First-principles data

Compound, Symmetry, Case, Functional, Remark, Result
GaAl4N5, I4/m, -4.5% uniaxial strain along [100], PBEsol, -, direction-averaged hole mass m_h (harmonic mean) 0.584 m_e; E_strained − E_unstrained 24.27 meV/atom; σ_uniaxial (tensile > 0) -21.41 GPa
ZnAl3AsSe4, P1, -, TASK, doubtful, direction-averaged hole mass m_h (harmonic mean) 0.540 m_e
PbTi₂SiO₆, Fm3̄m, at 8 GPa, PBEsol, -, direction-averaged hole mass m_h (harmonic mean) 0.364 m_e
Os2Sb2TeS, P-1, -, r2SCAN, -, direction-averaged hole mass m_h (harmonic mean) 0.641 m_e
Li₂MgGeTe₄, I4̄, -, PBEsol, -, direction-averaged hole mass m_h (harmonic mean) 0.373 m_e; isotropic shear modulus μ (Hill approximation) 8.74 GPa; polycrystalline Young's modulus (Hill) 23.63 GPa; stiffness matrix element C11 34.21 GPa; stiffness matrix element C12 20.64 GPa
C₃H₅ClN₂O, P2₁/c, -, rVV10, doubtful, direction-averaged hole mass m_h (harmonic mean) 3.544 m_e
RbLiHfF₆, P312, -, vdW-DF-C09, doubtful, direction-averaged hole mass m_h (harmonic mean) 5.321 m_e
Ge₂OF₂, P4₂/nmc, -, PBEsol, -, direction-averaged hole mass m_h (harmonic mean) 0.858 m_e